Simulation summary

formula  symmetry  system  method  ∫(ρ↑ − ρ↓) dV over the atom's Voronoi cell [electrons]
3C-SiC  F-43m  Ni on Si's site, 3C polytype, charge 0, spin 1, about Cs symmetry, nucleus: Ni with 4 C at 1.95 to 1.96 Å, part of the defect and with the most spin  r2SCAN on HSE06 geometries  1.068